Within DFT-PBEsol, intermetallic Ta10Nb3 (P-1) is found to have a volume of 17.6 Å^3/atom.